Calculated properties

Q: What does r2SCAN + Landauer transport give for the L12 Al₃Sc(111)/L12 Al₃Sc(111) interface with 11.5 × 10¹⁴ Cl atoms/cm² (layers listed bottom to top, parallel close-packed rows, the two electrodes aligned) (remark: this method missed its lab check on sharp joins of pure metals; an idealized interface; a lower structure may exist)?
A: The area-specific resistance is 83.3 fΩ m², the R̄ is 97.8 % and the area-normalized Landauer conductance is 0.01174 ×10¹⁵ S/m².

Q: What does HSE06 give for H_i in a-Ga₂O₃ (site-averaged value) (remark: a learned potential made the glass; not checked against measurements; some of its traps are shallow in r2SCAN, and may ionise in a larger cell)?
A: The ΔE(hydride → OH beside 2 trapped e⁻, q = -1) is -0.16 eV.

Q: What does B2GP-PLYP-D3(BJ)//ωB97X-D3(BJ) give for the gas-phase dissociative electron attachment e⁻ + Ru(Me-amd)2 → Ru(Me-amd) + Me-amd⁻ (Me-amd: N,N'-dimethylacetamidinato) (remark: not checked against measurements; a ground state's spin is unsure)?
A: The Eth (thermochemical, 0 K) is 2.93 eV.

Task: estimate the PBE0-D3(BJ)//ωB97X-D3(BJ) result for F⁻ formation from gaseous SnF₃(OH) by electron-induced ion-pair dissociation, leaving SnF₂(OH)⁺ (remark: not checked against measurements).
Answer: Eth (thermochemical, 0 K) 10.64 eV

Q: What does PBEsol on HSE06 geometries give for Fe substituting for Ga (FeGa) in monoclinic InGaZnO₄ (#10) (Ga and Zn ordered in rows, charge +1, spin 2, about Cs symmetry, nucleus: Zn with 4 O at 1.97 to 2.00 Å, 3.33 Å from the atom with the most spin, mean of 2 alike) (remark: the sign means little, as η is near 1)?
A: The ⁶⁷Zn electric quadrupole coupling e²qQ/h is 8.86 MHz.

Task: estimate the r2SCAN + transition-state theory with a kT/h prefactor result for O vacancy near the amorphous HfO₂/amorphous In₃GaZn₂O₈ interface (0.5 Å into the amorphous In3GaZn2O8 from interface 1, total charge +1, reaction: H in the O vacancy → the vacancy + H on a nearby anion) (remark: one path at one site in one model; not checked against measurements).
Answer: common logarithm of the forward rate coefficient in s⁻¹, with zero-point correction, at 125 °C -4.0 and common logarithm of the forward rate coefficient in s⁻¹, with zero-point correction, at 400 °C 3.2

Q: What does ωB97M-V/C-PCM//B3LYP-D4 with no outer waters and a literature proton hydration energy give for the acid dissociation [TiO(H₂O)₅]²⁺ ⇌ [Ti(OH)₃(H₂O)₃]⁺ + H⁺ in water (remark: the same calculation in ωB97M-V/SMD missed its lab check)?
A: The acid dissociation constant (pKa) at 25 °C is -10.7.

Task: estimate the transition-state theory on HSE06-D3(BJ)//r2SCAN+rVV10 result for the reaction MoCl5 → MoCl4* + Cl* at a full inhibitor layer of aniline (bound by aniline → C6H6N* + H*; 1.4 per nm²) on amorphous SiO₂ after drying, with exposed, strained Si and a free OH coverage of 1.4 per nm² (in-plane cell area 1.45 nm², pressure of the gas 10 Pa) (remark: not checked against measurements; its electronic state is in doubt; one patch of a glass that a learned potential made; the slab has a lower form; with estimated vibrations).
Answer: Arrhenius activation energy at 400 °C, relative to the adsorbed state 1.58 eV, decadic logarithm of the rate coefficient in s⁻¹ for reaction out of the adsorbed state at 400 °C 1.4, log10(k_rev/s⁻¹) at 400 °C 1.8 and log10 of the forward turnover frequency in s⁻¹ at 400 °C, neglecting the reverse reaction -4.8

Q: What does B3LYP-D4/C-PCM with no outer waters give for aqueous-phase [Sc(C₃H₂O₄)(H₂O)₄]+ (octahedral, singlet, ligand bound by 2 carboxyl O; ligand, in any protonation state: malonate)?
A: The maximum harmonic frequency ω_max is 3827 cm-1.

Task: estimate the DD-PBE0 on r2SCAN geometries result for an interstitial Mo impurity in hydrogenated silicon nitride dielectric (amorphous SiN:H, [H] = 20 at.%) (q = +3, midgap Fermi level, mean over the most stable site in each supercell) (remark: not checked against measurements; the glass is a bond-switching model; the guest binds to a flaw of the glass in some cells).
Answer: solution energy relative to an isolated Mo atom -0.23 eV

Task: estimate the HISS result for C on O's site in monoclinic HfO2 (P21/c) (on the O site with 3 Hf neighbours at a mean 2.08 Å, net spin 0 μB at charge +6 and 1 μB at charge +5) (remark: it has rearranged away from the named sites; one charge is never the lowest (negative U); an unsure charge correction; the host also self-traps holes; such barriers missed their lab check, and real ones can be far lower).
Answer: classical thermal barrier for hole capture from the 1D configuration-coordinate model, starting charge state +5 0.10 eV and Marcus-theory energy barrier to hole capture, initial charge +5 0.16 eV

Task: estimate the r2SCAN result for an O atom (bonded to 1 Ga and 2 Zn; 2.97 Å from the defect) at interstitial H (charge -1; as a hydroxyl; nearest metals Zn at 2.3 Å, Ga at 2.3 Å, Ga at 2.5 Å, Ga at 3.2 Å and Zn at 3.3 Å) in amorphous ternary oxide containing gallium and zinc in a mole ratio of 1 to 1 (remark: such values missed their lab check; a learned potential made the glass; it may ionize in a larger cell; metals trap two of the electrons, and in HSE06 such forms are almost never as stable as charge +1; includes a lasting rearrangement of the glass; the sign means little, as η is near 1).
Answer: ¹⁷O C_Q -3.95 MHz and asymmetry parameter η of the electric field gradient tensor 0.97